Within r2SCAN, a substitutional phosphorus impurity at the silicon site in low quartz (silica) (net charge +1 e) is found to have a mean Bader charge on 4 O atoms at 1.5 Å from the defect centre of -1.57 e, a mean Bader charge on 4 Si atoms at 3.1 Å from the defect centre of 3.23 e, a mean Bader charge on 4 O atoms at 3.5 Å from the defect centre of -1.61 e, a mean Bader charge on 2 O atoms at 3.6 Å from the defect centre of -1.62 e and a QTAIM charge of a single O atom 3.8 Å away from the defect centre of -1.61 e.
Within r2SCAN on r2SCAN+rVV10 geometries, a surface O atom (bonded to 3 Hf, and to Ta of the adsorbate; 1.0 Å below the adsorbate-free surface's top heavy atom) beside the adsorbed product of the step O-H* + TaCl5 → O-TaCl4* + HCl on hydroxylated monoclinic HfO₂(1̄11) surface (2.3 terminal OH/nm², 2.3 bridging OH/nm²) (0.76 nm⁻² coverage) (remark: the product may have lower forms) is found to have a ground-state Bader charge of O of -1.33 e and a Q_Bader of O (final state, incl. core-hole charge) of -0.83 e.